First-principles data

compound; system; functional; remark; binding energy offset of the cobalt 2p3/2 photoemission peak from the substrate's own peak [eV]
clean Co(0001); "surface Co atom (bonded to H and 9 Co; level with the adsorbate-free surface's top heavy atom; one of 4 alike) beside reacted SiH3(NiPr2) (split into C6H15NSi (on Co) and 2 × H (on Co)), coverage 1.19 per nm²"; RPBE ΔSCF on r2SCAN+rVV10 geometries; "its lab check passed, but had no case like this; other products may be lower; about the mean of a spin-split line"; -0.10